Calculated properties

crystal, case, theory, remark, result
"thermal ALD of CoSi on Co/Si-terminated CoSi(100) from CoCp2, then SiH2Cl2", "doses: 10 Pa for 2 s then 100 Pa for 10 s, with 5 s purges", a mean-field microkinetic model on r2SCAN+rVV10//rev-vdW-DF2 (worse than guessing on published processes), "this model missed its lab check; growth from the precursor alone may be false; the model has no sink for the precursor's carbon, so any that stays limits growth; some by-products' volatility is assumed; the slab's lower magnetic state isn't used; no growth of CoSi, with solid SiC favoured; that may be false, as this functional puts deposition too far uphill", net Co growth per cycle (100 °C) 0.00 atoms/nm²; net Si growth per cycle (100 °C) 0.00 atoms/nm²
"Co(tmeda)Cl2 plus O3 thermal ALD route to Co on Co(0001), precursor dosed first", "doses: 10 Pa for 2 s then 100 Pa for 10 s, with 5 s purges, tmeda: tetramethylethylenediamine", a mean-field microkinetic model on rev-vdW-DF2 (worse than guessing on published processes), "this model missed its lab check; may miss an oxide, with no Hubbard U; the model has no sink for the precursor's carbon, so any that stays limits growth; no growth of Co, with solid C favoured; that may be false, as this functional puts deposition too far uphill", net Co growth per cycle (200 °C) 0.00 atoms/nm²
"thermal ALD of CoSi2 on Co/Si-terminated CoSi2(110) from Co(EtCp)2, then Si2H6", "doses: 10 Pa for 2 s then 100 Pa for 10 s, with 5 s purges", a mean-field microkinetic model on RPBE//rev-vdW-DF2 (worse than guessing on published processes), "this model missed its lab check; growth from the precursor alone may be false; the model has no sink for the precursor's carbon, so any that stays limits growth; no growth of CoSi2; that may be false, as this functional puts deposition too far uphill; not yet steady", net Co growth per cycle (100 °C) 0.00 atoms/nm²; net Si growth per cycle (100 °C) 0.0083 atoms/nm²